When Ba2Sr2In3 (R-3m, No. 166) is calculated with r2SCAN, the Ba 5p orbital occupancy per atom is 6.0, the barium 5p band centre (filled states only, Fermi level at zero) is -14.41 eV, the In 5s orbital occupancy per atom is 1.7, the indium 5s band centre (filled states only, Fermi level at zero) is -5.06 eV, the In 5p orbital occupancy per atom is 2.8 and the indium 5p band centre (filled states only, Fermi level at zero) is -1.08 eV.
We ran r2SCAN on Y2Hf2O5Se2 (I4/mmm, No. 139) and found that its E_form is -3.3 eV atom⁻¹.